DFT results

- MoPd7 (space group I4/mmm): MEAM (force field) (remark: without LO-TO splitting) highest optical phonon frequency at Γ 229 cm-1
- Ta2MoCrN4 (space group P-6m2): PET-OMat-S (machine-learned potential) (remark: without LO-TO splitting) highest optical phonon frequency at Γ 531 cm-1
- MgPt₂Al (space group P4/mmm, #123): GGA-PBEsol (remark: without LO-TO splitting) highest optical phonon frequency at Γ 356 cm-1
- Sr₂In₂Al (space group C2/m, #12): MACE-MPA-0 (machine-learned potential) (remark: without LO-TO splitting) highest optical phonon frequency at Γ 210 cm-1
- V₃Rh₂Pt (space group P4/mmm, #123): GGA-PBEsol (remark: without LO-TO splitting) highest optical phonon frequency at Γ 290 cm-1
- Zr8NO2 (space group P-3m1): GGA-PBEsol (remark: without LO-TO splitting) highest optical phonon frequency at Γ 551 cm-1
- Hf₂TaAu (space group P4/mmm, #123): PET-MAD-S 1.6 (machine-learned potential) (remark: doubtful: it relaxed to a cell whose proportions differ from the given one's by over 8%; without LO-TO splitting) highest optical phonon frequency at Γ 154 cm-1
- Nb₂MoGe₆ (space group C222, #21): GGA-PBEsol (remark: without LO-TO splitting) highest optical phonon frequency at Γ 268 cm-1
- W₃Cr (space group Fm3̄m, #225): SevenNet-l3i5 (machine-learned potential) (remark: without LO-TO splitting) highest optical phonon frequency at Γ 147 cm-1
- LaPt₂Ga (space group P6₃/mmc, #194): GGA-PBEsol (remark: without LO-TO splitting) highest optical phonon frequency at Γ 194 cm-1
- Ga2TeS (space group P63mc): rVV10 (remark: without LO-TO splitting) highest optical phonon frequency at Γ 286 cm-1
- MnPdTe₄ (space group C2/m, #12): r2SCAN meta-GGA (remark: doubtful; without LO-TO splitting) highest optical phonon frequency at Γ 218 cm-1
- Hf₂VC₃ (space group I4/mmm, #139): SevenNet-0 (machine-learned potential) (remark: without LO-TO splitting) highest optical phonon frequency at Γ 702 cm-1
- Nb₇Rh₆ (space group R3̄m, #166): GGA-PBEsol (remark: without LO-TO splitting) highest optical phonon frequency at Γ 316 cm-1
- NaRuBi2O6 (space group P21/c): GGA-PBEsol (remark: not the ground state; without LO-TO splitting) highest optical phonon frequency at Γ 615 cm-1
- Ca3Pd2Sn3 (space group C2/m): PET-OMAD-S (machine-learned potential) (remark: without LO-TO splitting) highest optical phonon frequency at Γ 219 cm-1
- Sc₄InC₂S (space group P6̄m2, #187): GGA-PBEsol (remark: without LO-TO splitting) highest optical phonon frequency at Γ 564 cm-1
- FePt₈ (space group I4/mmm, #139): GGA-PBEsol (remark: without LO-TO splitting) highest optical phonon frequency at Γ 195 cm-1
- BaCuSn (space group P4/nmm, #129): GGA-PBEsol (remark: without LO-TO splitting) highest optical phonon frequency at Γ 164 cm-1
- CaMgIn (space group P-62m): PET-OMAD-S (machine-learned potential) (remark: without LO-TO splitting) highest optical phonon frequency at Γ 212 cm-1
- Ca₇Pd₂Au₂ (space group Imm2, #44): MACE-MPA-0 (machine-learned potential) (remark: without LO-TO splitting) highest optical phonon frequency at Γ 182 cm-1
- HgZn₃SSe₃ (space group Cm, #8): GGA-PBEsol (remark: without LO-TO splitting) highest optical phonon frequency at Γ 296 cm-1
- PbHg₄Se₅ (space group Imm2, #44): GGA-PBEsol (remark: without LO-TO splitting) highest optical phonon frequency at Γ 171 cm-1
- SrCuPtGe₂ (space group I4̄m2, #119): PET-OMAD-S (machine-learned potential) (remark: without LO-TO splitting) highest optical phonon frequency at Γ 215 cm-1
- CaScPt₂Al (space group I4̄m2, #119): PET-MAD-S 1.6 (machine-learned potential) (remark: without LO-TO splitting) highest optical phonon frequency at Γ 309 cm-1
- La₅Sn₂Ge (space group Pbam, #55): PET-OMat-S (machine-learned potential) (remark: without LO-TO splitting) highest optical phonon frequency at Γ 165 cm-1
- ZrCu₂Sn (space group P6₃/mmc, #194): MACE-MPA-0 (machine-learned potential) (remark: without LO-TO splitting) highest optical phonon frequency at Γ 204 cm-1
- Ti₅RuFe₄ (space group P4/mmm, #123): GGA-PBEsol (remark: without LO-TO splitting) highest optical phonon frequency at Γ 383 cm-1
- Li₂SrSe₂ (space group P3̄m1, #164): MACE-MPA-0 (machine-learned potential) (remark: without LO-TO splitting) highest optical phonon frequency at Γ 344 cm-1
- NiAgIn₂ (space group Imm2, #44): GGA-PBEsol (remark: without LO-TO splitting) highest optical phonon frequency at Γ 237 cm-1
- Hf₂TiO₆ (space group P4₂/mnm, #136): MACE-MPA-0 (machine-learned potential) (remark: without LO-TO splitting) highest optical phonon frequency at Γ 757 cm-1
- V₂CdBr₆ (space group C2/m, #12): rVV10 (remark: not the ground state; without LO-TO splitting) highest optical phonon frequency at Γ 230 cm-1